First-principles data

| Crystal | Symmetry | Functional | Result | experimental value |
|---|---|---|---|---|
| CaCdSeS | P3m1 | r2SCAN+rVV10 | total magnetic moment per atom 0.0 μB per atom | - |
| SbAsS3 | P21/c | r2SCAN+rVV10 | calculated E_g 1.9 eV | SbAsS3 (amorphous): optical gap 1.87 eV (film, 298 K, indirect allowed Tauc fit, after 532 nm laser illumination, optical transmission) |
| β-tungsten (211) surface | - | r2SCAN | surface energy σ 3.8 J/m^2 | W (Im-3m): mean surface energy 2.9 J/m² (crystal-vapour) |
| AgIn4AlSe8 | P-42m | r2SCAN+rVV10 | atomic volume 28 Å^3/atom | - |